First-principles data

OFR2 predicts that Mo4Os4Ta3V5 [P-43m] (remark: doubtful: it includes the strain energy of another functional's geometry) has an energy of mixing from Ta2MoOs and V2MoOs in the Fm-3m structure of 42.11 meV/atom.